Simulation summary

Calculations on an O atom (bonded to 2 In, 1 Ga and 1 Zn at 1.89 to 2.23 Å) in InGaZnO₄ (amorphous, low density, 4.75 g/cm³) (defect-free, melt-quenched sample 8) with LAK on r²SCAN geometries (remark: such values missed their lab check; a learned potential made the glass) yield a nuclear quadrupole coupling constant C_Q of ¹⁷O of -1.33 MHz.